Simulation summary

Task: estimate the at 0 K, r2SCAN result for KAsH2 (Imm2).
Answer: largest clamped Pockels coefficient r 2.86 pm/V, largest clamped n³r 16.5 pm/V and clamped n³r over the permittivity along the field in the best direction 2.77 pm/V